First-principles data

According to DD-RSH-CAM, Ba-site La in rhombohedral barium titanate [R3m, #160] has a nearest-neighbour distance dNN of La (neighbour: O), charge +1 of 2.53 Å, a Δr(La) from the lattice site, q = +1 of 0.13 Å, a nearest-neighbour distance dNN of La (neighbour: O), charge 0 of 2.51 Å and a Δr(La) from the lattice site, q = 0 of 0.18 Å.